formula, symmetry, case, functional, remark, isotropic ⁷³Ge hyperfine coupling a [MHz], axial ⁷³Ge hyperfine coupling b (A∥ = a + 2b) [MHz]
argutite (germanium dioxide), -, "Hg-on-Ge substitution (Hg_Ge), charge 0, spin 1, about D2h symmetry, nucleus: Ge with 6 O at 1.84 to 1.93 Å, 2.95 Å from the atom with the most spin, mean of 2 alike", r2SCAN on HSE06 geometries, the isotropic part lacks core polarization, 5.77, -0.06
diamond-cubic germanium, "Fd3̄m, #227", "H interstitial defect (Hᵢ), at the measured lattice, charge 0, spin 1/2, about D3d symmetry, nucleus: Ge with 4 Ge at 2.43 to 2.45 Å, 3.71 Å from the atom with the most spin, mean of 6 alike", DD-PBE0 on HSE06 geometries, this charge is never the stable one; probably depends on the cell's size; the isotropic part lacks core polarization, -11.1, 0.12
wurtzite AlN, P63mc, "Ge on Al's site next to Si on Al's site, charge -1, spin 1/2, about Cs symmetry, nucleus: Ge with 2 N at 2.03 Å, part of the defect and with the most spin", DD-PBE0 on HSE06 geometries, this charge is never the stable one; the isotropic part lacks core polarization, 36.6, -27.8
diamond (carbon), -, "Ge-vacancy complex (Va_C–Ge_C), charge 0, spin 1, about D3d symmetry, nucleus: Ge with 6 C at 2.02 to 2.03 Å, part of the defect, 2.02 Å from the atom with the most spin", DD-PBE0 on HSE06 geometries, the isotropic part lacks core polarization, 49.4, -0.85
zinc-blende SiGe, F-43m, "Ni on Si's site, an ordered alloy, charge -2, spin 1, about C3v symmetry, nucleus: Ge with 1 Ni at 2.33 Å and 3 Si at 2.37 Å, 2.33 Å from the atom with the most spin", hybrid DFT (HSE06), "rough, as it's sensitive to the k-mesh; the isotropic part lacks core polarization", 6.36, 0.01
hexagonal lanthanum oxide, "P3̄m1, #164", "N–Ge complex (N_O–Ge_La), charge +1, spin 1/2, on the O site with 4 La at a mean 2.39 Å, about C1 symmetry, nucleus: Ge with 3 O at 1.78 to 1.82 Å and 1 N at 1.83 Å, part of the defect, 1.83 Å from the atom with the most spin", hybrid DFT (HSE06), this charge is never the stable one; the isotropic part lacks core polarization, 23.3, -0.61